{"compound": "rutile TiO2", "space_group": "P42/mnm", "system": "Er on Ti's site", "method": "r²SCAN", "distance from the Er atom to its nearest neighbour, O (charge +1) [Å]": 2.10, "displacement of the Er atom from the lattice site (charge +1) [Å]": 0.49}